DFT results

Within LDA, perovskite-type KTaO3 ((001) film at +1% biaxial strain, space group Amm2, pseudocubic axes a ≤ b) (remark: the same calculation in r2SCAN+rVV10 missed its lab check; the cell is polar, so this may be a frozen ferroelectric's response; r2SCAN+rVV10 missed a lab check of how strain shifts anatase's soft mode; the soft mode is very sensitive to the pseudopotentials) is found to have a soft-mode frequency ωs in the a direction of 70 1/cm, a wavenumber of the soft transverse optical phonon polarised along b of 70 1/cm, a soft TO mode frequency for E ∥ c of 146 1/cm, a soft-mode fraction of the ionic dielectric constant along a of 0.54, a relative weight of the soft mode in the phonon part of the permittivity (E ∥ b) of 0.63 and a fraction of the c-axis ionic permittivity due to the soft mode of 0.73.
Within LDA, r-TiO2 (rutile phase) ((111) film at +2% biaxial strain, space group C2/c, the ideal rutile cell's axes a ≤ b) (remark: the same calculation in r2SCAN+rVV10 missed its lab check; functionals give different space groups; r2SCAN+rVV10 missed a lab check of how strain shifts anatase's soft mode; undoped rutile TiO2 comes out much too soft) is found to have a soft-mode frequency ωs in the a direction of 68 1/cm, a wavenumber of the soft transverse optical phonon polarised along b of 68 1/cm, a soft TO mode frequency for E ∥ c of 68 1/cm, a soft-mode fraction of the ionic dielectric constant along a of 0.48, a relative weight of the soft mode in the phonon part of the permittivity (E ∥ b) of 0.48 and a fraction of the c-axis ionic permittivity due to the soft mode of 0.83.